With MACE-MPA-0 (machine-learned potential), we obtain for ordered Sn₀.₅Ge₀.₅BiSbTe₄ in C2/m (remark: doubtful: it includes the strain energy of another functional's geometry) a mixing energy relative to SnBiSbTe₄ and GeBiSbTe₄ in the C2/m structure of -0.521 meV per atom.